Compound & Symmetry & System & Functional & Result \\
\hline
Pb & Im-3m & - & WC & density of states within about 0.2 eV of the Fermi energy 0.574 states/eV per atom; mean Fermi speed 13.43 10⁵ m/s \\
Nb3 W3 Zn4 & Amm2, #38 & (010) plane strained biaxially by -2.4% & PBEsol & density of states within about 0.2 eV of the Fermi energy 0.413 states/eV per atom \\